Formula  Case  Functional  Remark  ¹⁷O QCC (C_Q) [MHz]
amorphous phase of InGaZnO4 (3 K/ps quench)  O atom (bonded to 1 Ga and 2 Zn; 2.75 Å from the defect) at interstitial H (charge -1; as a hydroxyl; nearest metals Ga at 2.4 Å, In at 2.4 Å, Zn at 2.4 Å, In at 2.7 Å and Ga at 3.4 Å)  HSE06 on r2SCAN geometries  such values missed their lab check; a learned potential made the glass; metals trap two of the electrons, and in HSE06 such forms are almost never as stable as charge +1; includes a lasting rearrangement of the glass  4.93